First-principles data

tetragonal GaAgS$_2$ by DFT-r2SCAN => bulk modulus 68 GPa [lab value: bulk modulus 66.8 GPa]
chalcopyrite SnCdAs$_2$ (I-42d, no. 122) by LAK => bulk modulus 49 GPa
Li$_2$B$_4$O$_7$ (I4$_1$cd, no. 110) by MS2, Reuss's bound, as under hydrostatic pressure => bulk modulus 38 GPa
LaPdBi (F-43m) by revPBE+D3 => bulk modulus 80 GPa
TiP-type MoC by DFT-PBE => bulk modulus 335 GPa
B1 LaTe by optB86b-vdW => bulk modulus 60 GPa [lab value: bulk modulus 60.6 GPa]
alpha-Zr by RPBE => bulk modulus 89 GPa [lab value: bulk modulus 89.8 GPa (hcp, polycrystal, 298 K)]
rocksalt CeS by revPBE => bulk modulus 70 GPa [lab value: bulk modulus 82 GPa (powder, isothermal, static compression)]
wulfenite (PbMoO4) (I41/a) by optB86b-vdW => bulk modulus 74 GPa [lab value: bulk modulus 64 GPa (scheelite type, high-pressure unit-cell compression)]
MnBaF$_4$ (Cmc2$_1$, no. 36) by B3LYP => bulk modulus 56 GPa
α-PbAlO$_4$B by DFT-PBEsol => bulk modulus 79 GPa
O3-CoLiO2 by B3LYP => bulk modulus 158 GPa [lab value: bulk modulus 149 GPa]